DFT results

| compound | system | functional | remark | shortest oxygen–cobalt distance, from the molecule to the surface [Å] | shortest hydrogen–oxygen distance, from the molecule to the surface [Å] | relative lengthening of the molecule's most elongated O-H bond upon adsorption [%] | Q_Bader(adsorbate) [e] |
|---|---|---|---|---|---|---|---|
| native cobalt oxide, modelled as wurtzite CoO(0001) with 5.7 bridging OH/nm² | H2O adsorbed on a full inhibitor layer of ethanol (bound by EtOH + OH* → C2H5O* + H2O; 5.7 per nm²), cell footprint 1.40 nm² | r²SCAN+rVV10 | includes a rearrangement of the surface; the reference surface relaxed to a lower form | 2.00 | 1.46 | 8 | -0.01 |